{"formula": "Mo(110), with half a layer of O in threefold hollows (2×1)", "case": "I atom (bonded to Hf, and to 2 Mo of the surface) of intact adsorbed HfI4, coverage 0.89 per nm²", "xc": "r²SCAN ΔSCF on r²SCAN+rVV10 geometries", "remark": "its lab check passed, but had no case like this", "I 3d5/2 core-level binding energy (CLBE, Fermi-level reference, aligned to one measured peak) [eV]": 619.53}
{"formula": "amorphous phase of In-Ga-Zn-O with 5:1:6 cation stoichiometry", "case": "O atom (bonded to 1 In and 2 Zn; 3.68 Å from the defect) at interstitial H (charge +1; as a hydroxyl; nearest metals Zn at 2.5 Å, In at 2.6 Å, In at 2.7 Å, In at 3.1 Å and Ga at 3.2 Å)", "xc": "r²SCAN", "remark": "not checked against measurements; a learned potential made the glass; without the cell's charged background, about 0.2 eV higher per unit of positive charge; with the core hole its sign may differ", "initial-state ΔBE(O 1s) vs. the O mean in the defect-free film [eV]": -0.01, "O 1s binding energy shift without final-state effects, relative to the same atom in the absence of the defect [eV]": 0.04}
{"formula": "N on O's site in amorphous InGaZnO4 of low density (5.53 g/cm³)", "case": "charge 0, with N bonded to Zn at 1.84 Å, Ga at 1.93 Å, In at 2.18 Å", "xc": "r²SCAN", "remark": "a learned potential made the glass", "Bader effective charge of that N [e]": -1.14}
{"formula": "an isolated pair of neutral P and Ni atoms", "case": "lowest electronic state found, spin-unrestricted", "xc": "scalar-relativistic r²SCAN", "remark": "spin-contaminated, so the true ground state's may differ", "net number of unpaired electrons at 0.35 Å": 1}
{"formula": "amorphous phase of In-Ga-Zn-O with 2:1:1 cation stoichiometry", "case": "Zn atom (bonded to 4 O at 1.97 to 2.04 Å), pristine structure from quench run 3", "xc": "LAK on r²SCAN geometries", "remark": "such values missed their lab check; a learned potential made the glass", "⁶⁷Zn quadrupole coupling C_Q (eQV_zz/h) [MHz]": 18.6}
{"formula": "the gas-phase dissociative electron attachment e⁻ + TaCl4(NH2) → TaCl4 + NH2⁻", "xc": "B2GP-PLYP-D3(BJ)//ωB97X-D3(BJ)", "remark": "not checked against measurements", "thermochemical onset at 0 K [eV]": 3.09}
{"formula": "Pt", "sg": "Fm-3m", "case": "Zn substituting for Pt at the (111) coherent twin boundary", "xc": "r²SCAN", "remark": "this method missed its lab check", "Δγ per 1% of sites (dilute random solution estimate) [mJ/m²]": -1.6}
{"formula": "adsorbate-free W(110)", "case": "surface W atom (bonded to 10 W, and to I of the adsorbate; level with the adsorbate-free surface's top heavy atom; one of 3 alike) beside reacted EtI (split into C2H5 (on W) and I (on W)), coverage = 0.88/nm2", "xc": "RPBE ΔSCF on r²SCAN+rVV10 geometries", "remark": "its lab check passed, but had no case like this; other products may be lower", "W 4f7/2 core-level binding energy (CLBE, Fermi-level reference, aligned to one measured peak) [eV]": 31.18, "tungsten 4f7/2 core-electron binding energy shift (ΔCEBE) from the same level in the substrate [eV]": -0.21}
{"formula": "wurtzite-structure AlN containing 8.33 at.% calcium and 8.33 at.% zirconium relative to total cations", "case": "(0001) film, +2% biaxial strain, one Al40Ca4Zr4N48 SQS", "xc": "r²SCAN+rVV10", "(Z*_11 + Z*_22)/2 of N, mean, with axis 3 along c [e]": -2.65, "mean Z*_∥(N), parallel to c [e]": -2.85}
{"formula": "TiN", "sg": "Fm-3m", "case": "(110)[001] shear loading, all other σ_ij = 0", "xc": "PBEsol", "true (Cauchy) shear stress when sheared by 1.4% [GPa]": 2.48, "true (Cauchy) shear stress when sheared by 3.5% [GPa]": 6.14, "true (Cauchy) shear stress when sheared by 7% [GPa]": 12.1, "true (Cauchy) shear stress when sheared by 10.5% [GPa]": 18.2, "true (Cauchy) shear stress when sheared by 14% [GPa]": 24.4, "true (Cauchy) shear stress when sheared by 17.5% [GPa]": 30.8}
{"formula": "a-Si3N4 surface bearing 4.3 NH2 groups and 4.3 NH groups per nm²", "case": "reaction [C2H3O2]* + WF6 → F* + [C2H3O2]WF5 at a full inhibitor layer of acetic acid (bound by AcOH + NH2* → C2H3O2* + NH3; 4.3 per nm²), less one molecule per cell,, 1.16 nm² supercell", "xc": "HSE06-D3(BJ)//r²SCAN+rVV10", "remark": "not checked against measurements; its edge-sharing tetrahedra may be unusually reactive; one patch of a glass that a learned potential made; the slab has a lower form", "reaction energy to the fully separated products, referenced to the separated reactants [eV]": -0.03}
{"formula": "non-crystalline HfO2 with 6.7 surface OH groups per square nanometer", "case": "(cyclopentadienyl)tris(dimethylamido)hafnium adsorbed on a full inhibitor layer of pyrrole (bound by pyrrole + OH* → C4H4N* + H2O; 3.3 per nm²), in-plane cell area 1.19 nm², pressure of the gas 10 Pa", "xc": "transition-state theory on r²SCAN+rVV10", "remark": "not checked against measurements; one patch of a glass that a learned potential made; with estimated vibrations", "log10 of the equilibrium fractional coverage of the molecular (non-dissociated) precursor state at 250 °C, ignoring its reactions": -6.4}
{"formula": "Al–Cl bond scission in AlCl* to give Al* and Cl* on Al-terminated Al3Ta(110)", "xc": "RPBE//rev-vdW-DF2", "remark": "the saddle is mainly another motion than the bond's breaking", "forward activation barrier from the adsorbed reactant [eV]": 0.11, "apparent activation energy relative to the gas-phase reactant [eV]": -1.05}
{"formula": "added Ru atom in a-La2O3", "case": "total cell charge +2, mean over cells of the lowest-energy site", "xc": "r²SCAN", "remark": "a learned potential made the glass", "net atomic charge of Ru from Bader analysis [e]": 0.95, "total magnetization [Bohr magnetons]": 2}
{"formula": "GaN", "case": "arsenic atom occupying a nitrogen lattice site neighboring a gallium-site vacancy, charge -2, spin 1/2, about Cs symmetry, nucleus: Ga with 4 N at 1.94 to 1.95 Å, 5.41 Å from the atom with the most spin, mean of 2 alike", "xc": "PBEsol on HSE06 geometries", "remark": "the isotropic part lacks core polarization", "gallium-69 contact hyperfine constant [MHz]": 18.3, "b(⁶⁹Ga) (axial hf term, A∥ = a + 2b) [MHz]": 1.57}
{"formula": "Si(100) (2×1) dimer surface, one NH2 and one H per dimer, NH2 on the same-side atom of successive dimers", "case": "reaction N-H* + InMe3 → N-InMe2* + CH4 (first ligand exchange), 1.18 nm² surface cell", "xc": "ωB97M-V//r²SCAN+rVV10", "remark": "r2SCAN+rVV10 missed its lab check on barriers", "E_a (relative to the adsorbed state) [eV]": 1.24, "saddle-point energy relative to the separated reactants [eV]": 0.24, "reverse activation energy from the adsorbed products [eV]": 1.84}
{"formula": "bond cleavage in Mo(NH2)F5* yielding Mo(NH2)F4* and F* on the Mo/N-terminated (001) facet of β-phase Mo2N", "xc": "harmonic transition-state theory on optB88-vdW//rev-vdW-DF2", "remark": "the same calculation in rev-vdW-DF2 missed its lab check on barriers", "lg(k_fwd/s⁻¹) at 200 °C": 9.3, "lg(k_fwd/s⁻¹) at 300 °C": 9.8, "lg(k_fwd/s⁻¹) at 400 °C": 10.1, "log10(k_rev/s⁻¹) at 300 °C, per site at unit coverages": -8.4}
{"formula": "gaseous AlHEt2", "case": "name: diethylhydridoaluminium", "xc": "r²SCAN-D4//ωB97X-D3(BJ)", "remark": "not checked against measurements; the ion is at best metastable", "EA_ad [eV]": 0.28, "VDE of the anion [eV]": 0.94}
{"formula": "adsorbate-free Co(0001)", "case": "Cl atom (bonded to 3 Co of the surface) of reacted SiMe3Cl (split into C2H6Si (on Co), CH3 (on Co) and Cl (on Co)), coverage = 1.19/nm2", "xc": "RPBE ΔSCF on r²SCAN+rVV10 geometries", "remark": "its lab check passed, but had no case like this; other products may be lower", "Cl 2p3/2 core-level binding energy (CLBE, Fermi-level reference, aligned to one measured peak) [eV]": 198.75}
{"formula": "BO on Ni-terminated δ-Ni2Si(100), axes b < a < c", "xc": "rev-vdW-DF2", "net charge of the adsorbed species by Bader analysis [e]": -0.34, "ΔΦ upon adsorption (1 adsorbate per 1.05 nm²) [eV]": 0.45, "wavenumber of the stiffest harmonic adsorbate mode [cm^-1]": 1589}
{"formula": "Si dangling bond (backed by two Ge and one O) with added CH3 near the interface of HfO2/SiO2 on Si0.75Ge0.25(001) strained to Si", "case": "in Si0.75Ge0.25, 0.4 Å from interface 4 (lower (001) face of Si0.75Ge0.25, against SiO2)", "xc": "HSE06", "remark": "one site in one model; the site was built around H, so may be tight; a lower structure may be missing; not checked against measurements", "BE relative to a free CH3 radical (positive = bound), charge state 0 initial and final [eV]": 3.46, "binding energy (positive if bound) relative to a free CH3 radical (Fermi level at the VBM of Si0.75Ge0.25) [eV]": 3.46, "binding energy (positive if bound) relative to a free CH3 radical (Fermi level at mid-gap of Si0.75Ge0.25) [eV]": 3.46, "binding energy (positive if bound) relative to a free CH3 radical (Fermi level at the CBM of Si0.75Ge0.25) [eV]": 3.24}
{"formula": "reaction [Zn(HSO4)(H2O)5]⁺(aq) ⇌ [Zn(SO4)(H2O)5](aq) + H⁺(aq)", "case": "ligand, in any protonation state: sulfate", "xc": "ωB97M-V/SMD//B3LYP-D4 with 12 explicit outer waters", "remark": "this method missed its lab check; the method's mean absolute error on like measurements is 1.6 log units", "negative base-10 logarithm of the acid dissociation constant at 25 °C": -1.0, "Δ_rG⦵(25 °C) [kJ mol⁻¹]": -5.9}
{"formula": "ZrO2:Gd,F (P21/c monoclinic) with 3.12% cation-site Gd and 1.56% anion-site F", "case": "stress-free, Zr31GdO63F SQS supercell, one configuration", "xc": "PBEsol", "remark": "not checked against measurements", "minimum pseudocubic lattice parameter [Å]": 5.143, "middle pseudocubic lattice parameter [Å]": 5.218, "max(a_pc, b_pc, c_pc) [Å]": 5.308}
{"formula": "PtF4(ads) → PtF3(ads) + F(ads) on Si-terminated PtSi(011) (axes b < a < c)", "xc": "rev-vdW-DF2", "remark": "this method missed its lab check; further bonds break past the saddle", "forward activation barrier from the adsorbed reactant [eV]": 0.06}